gallium nitride (GaN), Mg$_{Ga}$–Be$_{Ga}$, N↑ − N↓ equivalent to 0 μB at q = 0 and 1 μB at q = -1 by hybrid DFT (HSE06) (remark: one charge is never the lowest (negative U); the spin is unsure; one vibration describes it poorly; such values missed their lab check) => effective phonon energy (charge 0, along the 0/-1 configuration coordinate) 53 meV, effective phonon energy (charge -1, along the 0/-1 configuration coordinate) 54 meV
tetragonal strontium titanate, V$_{Ti}$ defect, net spin moment: 0 μB for charge -2, 1 μB for charge -3, metastable defect configuration for charge -2 by hybrid DFT (HSE06) (remark: one charge is never the lowest (negative U); one vibration describes it poorly; depends on the cell's size; may include a distortion of the host itself; such values missed their lab check) => effective phonon energy (charge -2, along the -2/-3 configuration coordinate) 59 meV, effective phonon energy (charge -3, along the -2/-3 configuration coordinate) 26 meV
c-indium oxide, O$_{i}$–H$_{i}$, N↑ − N↓ equivalent to 1 μB at q = 0 and 0 μB at q = -1 by DFT (r2SCAN) (remark: one charge is never the lowest (negative U); such values missed their lab check) => effective phonon energy (charge 0, along the 0/-1 configuration coordinate) 22 meV, relaxation energy (charge -1, from the geometry of charge 0) 1.09 eV, Huang Rhys factor (charge -1, from the geometry of charge 0) 37, effective phonon energy (charge -1, along the 0/-1 configuration coordinate) 26 meV
monoclinic hafnium oxide, Zr$_{Hf}$–La$_{Hf}$, N↑ − N↓ equivalent to 1 μB at q = 0 and 0 μB at q = -1 by DFT (r2SCAN) (remark: such values missed their lab check) => effective phonon energy (charge 0, along the 0/-1 configuration coordinate) 21 meV, relaxation energy (charge -1, from the geometry of charge 0) 1.19 eV, Huang Rhys factor (charge -1, from the geometry of charge 0) 37, effective phonon energy (charge -1, along the 0/-1 configuration coordinate) 27 meV, emission width at 0 K (electron capture at charge 0) 0.56 eV